Formula & System & Theory & Remark & Result \\
\hline
V_Ga near the Al$_{2}$SiO$_{5}$/(0001)-oriented GaN interface & 3.5 Å inside GaN from its Ga-polar (0001) interface with Al$_{2}$SiO$_{5}$ (interface 1), bonded to 4 N & HSE06 & one site in one model; the defect moves or rebonds away from this site; this method missed its lab check & a$_{iso}$ (14N, atom with the most spin, q = +4) 68.4 MHz \\
O vacancy with 2 N in place of 2 O beside it near the interface of amorphous HfO$_{2}$ on amorphous In$_{2}$O$_{3}$ & at a depth of 0.0 Å in amorphous HfO$_{2}$ from interface 1 & HSE06 & one site in one model; involves a charge at which two N have bonded as N2 or its anion; its depth differs with its charge; this method missed its lab check & a$_{iso}$ (14N, atom with the most spin, q = +5) 8.1 MHz \\
an Al vacancy near the interface of pseudomorphic Al0.25Ga0.75N on GaN(0001) & 4.2 Å into the Al0.25Ga0.75N from interface 1, the Ga face, (0001), of GaN against Al0.25Ga0.75N, at a site bonded to 4 N & HSE06 & one site in one model; this method missed its lab check & a$_{iso}$ (14N, atom with the most spin, q = -1) 18.5 MHz \\
O vacancy with added NH near the interface of amorphous HfO$_{2}$ on amorphous InGa$_{3}$Zn$_{2}$O$_{8}$ & at a depth of 0.2 Å in amorphous HfO$_{2}$ from interface 1 & HSE06 & one site in one model; the passivant doesn't stay bonded at the defect; this method missed its lab check & a$_{iso}$ (14N, atom with the most spin, q = +4) 18.9 MHz \\
N on O's site near the interface of Al2O3 on Al0.25Ga0.75N(0001) & 2.8 Å into the amorphous Al2O3 from interface 1, the Ga face, (0001), of Al0.25Ga0.75N against Al2O3, at a site bonded to 4 Al & HSE06 & one site in one model; this method missed its lab check & a$_{iso}$ (14N, atom with the most spin, q = 0) 17.0 MHz \\
nitrogen dangling bond with two Si neighbours and one Ga neighbour plus an added F atom, near the interface of Si$_{3}$N$_{4}$ grown on the polar faces of Al$_{0.25}$Ga$_{0.75}$N & interface 1, a-Si$_{3}$N$_{4}$ on the metal face of Al$_{0.25}$Ga$_{0.75}$N(0001), 1.4 Å into the Si$_{3}$N$_{4}$ & HSE06 & one site in one model; this method missed its lab check & a$_{iso}$ (14N, atom with the most spin, q = +1) 27.3 MHz \\
an O vacancy with 2 N in place of 2 O beside it near the interface of amorphous Al2O3 on monolayer MoS2 & 1.5 Å into the amorphous Al2O3 from interface 1 & HSE06+D3(BJ) & one site in one model; this method missed its lab check & a$_{iso}$ (14N, atom with the most spin, q = +1) 21.9 MHz \\
O vacancy with 2 N in place of 2 O beside it near the interface of amorphous SiO$_{2}$ on amorphous InGaZnO$_{4}$ & at a depth of 2.2 Å in amorphous InGaZnO$_{4}$ from interface 1 & HSE06 & one site in one model; this method missed its lab check & a$_{iso}$ (14N, atom with the most spin, q = +1) 33.0 MHz \\